Computed values

| Formula | Space group | Case | Functional | Remark | ΔH_f [eV per atom] |
|---|---|---|---|---|---|
| Zn2Cu2Sr3Sb4 | P-3m1 | - | DFT-r2SCAN | - | -0.7 |
| Ti3P | I-4 | - | DFT-HSE06 | doubtful: it includes the strain energy of another functional's geometry | -0.9 |
| SnTi4Sb | P-6m2 | - | MS2 | doubtful: it includes the strain energy of another functional's geometry | -0.4 |
| Ba2Pd4AuBi3 | P-4m2 | - | DFT-HSE06 | - | -0.7 |
| KUCuSe3 | Cmcm | - | DFT-PBEsol | - | -1.0 |
| CoSc2As | Amm2 | - | MACE-MPA-0 (machine-learned potential) | - | -0.8 |
| V5CuSi2 | P-4m2 | - | DFT-r2SCAN | - | -0.4 |
| Ga5Co6Ge | Cmmm | FM state | DFT-r2SCAN | doubtful: it includes the strain energy of another functional's geometry | -0.2 |
| IrBaNa2O4 | I-4m2 | - | DFT-HSE06 | - | -1.6 |
| GaInS2Se | Cm | - | PET-OMat-S (machine-learned potential) | - | -0.6 |
| PbSn4CdSe6 | P2/m | - | DFT-r2SCAN | - | -0.5 |
| CuNbTe2 | P21/m | - | OFR2 | doubtful: it includes the strain energy of another functional's geometry | -0.4 |